hexagonal YPdAs (#186) was studied in HISS, where its calculated band gap equals 0.00 eV.
Within HISS, tetragonal Ti$_{3}$MoAl$_{2}$ (#123) (on the lattice of Ti3MoGa2) is found to have a calculated band gap of 0.00 eV.
Within r2SCAN, trigonal MoSiGe (#153) (+1.5% biaxial strain in the (0001) plane) (remark: doubtful: the gap is so narrow that the bands may be crossed or inverted) is found to have a calculated band gap of 0.14 eV.
Within HSE06, rhombohedral Sc$_{2}$InTe (#160) (on the lattice of Sc2InSe) is found to have a calculated band gap of 0.00 eV.